Calculated properties

crystal & symmetry & functional & remark & result \\
\hline
monoclinic CaPb$_{2}$SnS$_{4}$ & #10 & r2SCAN & - & density 5.737 g/cm³; mean distance to the nearest neighbour 2.907 Å; lattice constant a 7.204 Å; lattice constant b 4.146 Å; lattice constant c 7.204 Å; β of the conventional cell 109.3 ° \\
orthorhombic Au$_{12}$In$_{3}$Sb & #42 & PBEsol & - & density 16.17 g/cm³; mean distance to the nearest neighbour 2.883 Å; mean distance from In to its 12 nearest neighbours 2.944 Å; mean distance from Sb to its 12 nearest neighbours 2.983 Å \\
trigonal Y$_{4}$Ag$_{4}$TeSe$_{7}$ & #156 & HSE06 & - & density 6.139 g/cm³; mean distance to the nearest neighbour 2.869 Å; lattice constant a 8.211 Å; lattice constant c 6.798 Å; mean distance from Se to its 6 nearest neighbours 2.909 Å; mean distance from Te to its 6 nearest neighbours 2.982 Å \\
orthorhombic Mn$_{4}$FeNi$_{3}$Ge$_{4}$ & #44 & PBEsol & - & density 8.626 g/cm³; mean distance to the nearest neighbour 2.390 Å; lattice constant a 4.018 Å; lattice constant b 10.21 Å; lattice constant c 6.964 Å; mean distance from Fe to its 11 nearest neighbours 2.526 Å \\
hexagonal In$_{4}$PN$_{3}$ & #186 & r2SCAN & - & density 6.207 g/cm³; mean distance to the nearest neighbour 2.223 Å; lattice constant a 7.395 Å; lattice constant c 6.014 Å; mean distance from N to its 4 nearest neighbours 2.196 Å; mean distance from P to its 4 nearest neighbours 2.486 Å \\
triclinic Zr$_{10}$MoW & #2 & r2SCAN & - & density 7.545 g/cm³; mean distance to the nearest neighbour 2.880 Å; lattice constant a 5.816 Å; lattice constant b 6.845 Å; lattice constant c 7.716 Å; mean distance from Mo to its 8 nearest neighbours 2.855 Å \\
rhombohedral Zr$_{3}$TiSe$_{8}$ & #166 & HSE06+D3 & - & density 5.098 g/cm³; mean distance to the nearest neighbour 2.614 Å; lattice constant a 7.444 Å; lattice constant c 19.41 Å; mean distance from Zr to its 6 nearest neighbours 2.674 Å \\
Co8P8Te5Se3 & P1 & HSE06 & - & density 6.932 g/cm³; mean distance to the nearest neighbour 2.291 Å; lattice constant a 5.717 Å; lattice constant b 5.822 Å; lattice constant c 11.47 Å; mean distance from Se to its 4 nearest neighbours 2.445 Å \\
BeCuAgCl4 & I-4 & PBEsol & - & density 3.476 g/cm³; mean distance to the nearest neighbour 2.142 Å; lattice constant a 5.664 Å; lattice constant c 9.597 Å; mean distance from Cu to its 4 nearest neighbours 2.294 Å; mean distance from Ag to its 4 nearest neighbours 2.542 Å \\
CuAg3Mo2Te8 & F222 & r²SCAN+rVV10 & - & density 6.138 g/cm³; mean distance to the nearest neighbour 2.606 Å; lattice constant a 11.85 Å; lattice constant b 12.02 Å; lattice constant c 12.15 Å; mean distance from Cu to its 6 nearest neighbours 2.673 Å \\
Ga2TeS5 & P1 & r2SCAN & doubtful: two programs disagree under PBEsol & density 3.365 g/cm³; mean distance to the nearest neighbour 2.281 Å; lattice constant c 6.765 Å; mean distance from Ga to its 4 nearest neighbours 2.289 Å \\
VCrFe10Pd4 & Cmmm & PBEsol & doubtful & density 9.310 g/cm³; mean distance to the nearest neighbour 2.478 Å; lattice constant a 5.397 Å; lattice constant b 13.31 Å; lattice constant c 5.397 Å; mean distance from Cr to its 12 nearest neighbours 2.515 Å \\
monoclinic In$_{2}$Ga$_{6}$As$_{2}$Bi$_{3}$Sb$_{3}$ & #5 & r2SCAN & - & density 6.219 g/cm³; mean distance to the nearest neighbour 2.648 Å; lattice constant a 8.756 Å; lattice constant b 24.93 Å; lattice constant c 6.190 Å; β of the conventional cell 135.0 ° \\
orthorhombic Cd$_{4}$MgHgZn$_{2}$Te$_{8}$ & #44 & HSE06 & - & density 5.665 g/cm³; mean distance to the nearest neighbour 2.745 Å; lattice constant a 9.092 Å; lattice constant b 9.119 Å; lattice constant c 12.91 Å; mean distance from Hg to its 4 nearest neighbours 2.822 Å \\
CaCd2SbBr3 & P4/mmm & r2SCAN & - & density 4.892 g/cm³; mean distance to the nearest neighbour 2.892 Å; lattice constant a 5.784 Å; lattice constant c 6.355 Å; mean distance from Ca to its 6 nearest neighbours 2.987 Å; mean distance from Cd to its 6 nearest neighbours 2.987 Å \\
orthorhombic CoAg$_{3}$Ti$_{2}$Al$_{2}$ & #21 & PBEsol & - & density 7.276 g/cm³; mean distance to the nearest neighbour 2.616 Å; lattice constant a 6.036 Å; lattice constant b 6.861 Å; lattice constant c 5.866 Å; mean distance from Al to its 12 nearest neighbours 2.820 Å \\
tetragonal La$_{2}$FeO$_{4}$ & #139 & PBEsol & - & density 7.269 g/cm³; mean distance to the nearest neighbour 2.131 Å; lattice constant a 3.756 Å; lattice constant c 12.88 Å; mean distance from Fe to its 4 nearest neighbours 1.878 Å \\
monoclinic Sc$_{2}$Zr$_{2}$Fe$_{2}$SiGe$_{3}$ & #8 & r2SCAN & - & density 6.320 g/cm³; mean distance to the nearest neighbour 2.481 Å; lattice constant a 9.964 Å; lattice constant b 3.949 Å; lattice constant c 9.606 Å; β of the conventional cell 118.8 ° \\
trigonal Pt$_{2}$SeS$_{3}$ & #164 & r²SCAN+D3(BJ) & - & density 8.128 g/cm³; mean distance to the nearest neighbour 2.406 Å; lattice constant a 7.178 Å; lattice constant c 5.176 Å; mean distance from Se to its 3 nearest neighbours 2.507 Å; mean distance from S to its 3 nearest neighbours 2.389 Å \\
orthorhombic TaMo$_{2}$WSe$_{8}$ & #25 & r²SCAN+D3(BJ) & - & density 7.895 g/cm³; mean distance to the nearest neighbour 2.538 Å; lattice constant a 3.343 Å; lattice constant b 12.90 Å; lattice constant c 5.795 Å; mean distance from W to its 6 nearest neighbours 2.535 Å \\
monoclinic BaNi$_{2}$P$_{3}$ & #14 & PBEsol & - & density 5.007 g/cm³; mean distance to the nearest neighbour 2.334 Å; lattice constant a 8.157 Å; lattice constant b 5.411 Å; lattice constant c 11.08 Å; β of the conventional cell 109.3 ° \\
ZrW2MoSe7S & Pm & r²SCAN+D3(BJ) & - & density 7.435 g/cm³; mean distance to the nearest neighbour 2.521 Å; lattice constant a 5.870 Å; lattice constant b 3.361 Å; lattice constant c 12.90 Å; β of the conventional cell 90.24 ° \\
monoclinic MgAlGaO$_{4}$ & #8 & r2SCAN & - & density 4.483 g/cm³; mean distance to the nearest neighbour 1.896 Å; lattice constant a 10.04 Å; lattice constant b 5.762 Å; lattice constant c 5.790 Å; β of the conventional cell 125.1 ° \\
monoclinic CdIn$_{2}$SnAsP$_{3}$ & #8 & r2SCAN & - & density 4.963 g/cm³; mean distance to the nearest neighbour 2.549 Å; lattice constant a 8.442 Å; lattice constant b 8.444 Å; lattice constant c 7.247 Å; β of the conventional cell 125.5 ° \\